amorphous InGaZnO4, Zn atom (bonded to 6 O; to 4 O without the defect; 2.45 Å from the defect) at interstitial H (charge +1; as a hydroxyl; nearest metals Zn at 2.5 Å, Zn at 2.5 Å, In at 2.6 Å, In at 2.8 Å and In at 3.1 Å); DFT (r2SCAN) (remark: such values missed their lab check; a learned potential made the glass; includes a lasting rearrangement of the glass); ⁶⁷Zn NQCC (C_Q): -20.7 MHz; electric field gradient asymmetry parameter: 0.59